Calculated properties

compound & system & theory & remark & isotropic hyperfine interaction a_iso with platinum-195 [MHz] \\
\hline
GaAs & point defect Pt_{Ga}, charge +1, spin 1, about Cs symmetry, nucleus: Pt with 4 As at 2.42 to 2.44 Å, part of the defect and with the most spin & DD-PBE0 on HSE06 geometries & transition-metal guests' couplings missed their lab check; the ground state is unsure; sensitive to the k-mesh; much of the isotropic part may be the PAW potential's error; the orbital term is left out, and may be large & -332 \\
GaN & point defect Pt_{Ga}, charge +1, spin 1, about Cs symmetry, nucleus: Pt with 4 N at 1.99 to 2.11 Å, part of the defect and with the most spin & DD-PBE0 on HSE06 geometries & transition-metal guests' couplings missed their lab check; the ground state is unsure; much of the isotropic part may be the PAW potential's error; the orbital term is left out, and may be large & -908 \\